| Crystal | Space group | Method | Crystal elongation from the Wulff construction | Equilibrium morphology flatness | Wulff-shape surface energy Σγ_hkl A_hkl/ΣA_hkl [J m-2] | Energy of formation for a particle 5 nanometres in size [eV atom⁻¹] | Particle sphericity from the Wulff construction |
|---|---|---|---|---|---|---|---|
| BaNb4O11 | P6322 | r2SCAN meta-GGA | 1.206 | 1 | 0.89 | -2.904 | 0.97 |